Calculated properties

[PET-OMAD-S (machine-learned potential)] cubic In₂AuAg intermetallic (Fm3̄m, cubic): energy of formation = 0.0 eV per atom